DFT results

Within r²SCAN shifted to the HSE06 gap, monoclinic Ba2YV3O11 (space group P21/c) is found to have a refractive index n along [010] at λ = 589 nm of 1.97, a refractive index n for 589 nm light polarised at 22° to the c axis of 2.02 and a RI at 589 nm (vibration direction 36° from a) of 2.04.